crystal; symmetry; system; method; result
NbIr5; Cmmm; -; r2SCAN+rVV10; volume 14.5 Å³ per atom
half-Heusler TiIrSb; F-43m; -; r2SCAN; "lowest optical phonon at the zone centre (negative if imaginary) 192.6 cm⁻¹; mean lattice thermal conductivity at 300 K 22.13 W/(m K); mean lattice thermal conductivity at 300 K with a single isotope of each element 22.53 W/(m K)"
LiSn2Br5; P1; -; PBEsol; electron effective mass 0.39 electron masses
tetragonal PbMg4SeTe4; I4/mmm, No. 139; under an applied pressure of 6 GPa; PBEsol; computed band gap 0.34 eV
BaCaRh2Ge2; P4mm; -; LDA; formation energy -0.74 eV per atom
La2TaNbSe8; C2; -; PET-OMAD-S (machine-learned potential); formation energy -1.08 eV per atom
rhombohedral Mo2CrMn3; R-3m, No. 166; under biaxial strain of +0.5% in the (0001) plane; r2SCAN; "lattice constant a 4.762 Å; lattice constant c 11.35 Å; density 9.135 g/cm³; mean distance to the nearest neighbour 2.464 Å; shortest distance from Cr to its first shell of neighbours 2.338 Å; longest distance from Cr to its first shell of neighbours 2.338 Å"
trigonal InGa5As6; P31m, No. 157; under uniaxial strain of +1.5% in the [11-20] direction; HSE06; computed band gap 0.89 eV